Task: estimate the PBEsol+D3(BJ) result for a neutral H interstitial in Zn5S4Te in I-4 (30-atom cell).
Answer: total spin magnetic moment of the cell 1 μ_B and largest atomic spin magnetic moment 0.428 μ_B